the RuH2(PF3)* fragmentation step giving RuH2* + PF3* on an Ru(0001) slab was studied in rev-vdW-DF2 (remark: an earlier saddle may be higher), where its length of the breaking Ru-F bond in the transition state equals 2.97 Å, its magnitude of the imaginary vibrational wavenumber at the saddle point, slab kept rigid equals 20 cm⁻¹, its total net Bader charge of the adsorbed species in the TS geometry equals -0.22 e and its ZPE(TS) − ZPE(reactant state) equals 0.03 eV.
the Al(CH3)2Cl + RuF5 → Al(CH3)2ClF + RuF4 reaction with all species adsorbed on Al-terminated RuAl(100) was studied in rev-vdW-DF2, where its length of the breaking Ru-F bond in the transition state equals 2.79 Å, its d(Al–F) at the transition state for the incipient bond equals 3.81 Å, its magnitude of the imaginary vibrational wavenumber at the saddle point, slab kept rigid equals 186 cm⁻¹, its total net Bader charge of the adsorbed species in the TS geometry equals -3.70 e and its ZPE(TS) − ZPE(reactant state) equals -0.04 eV.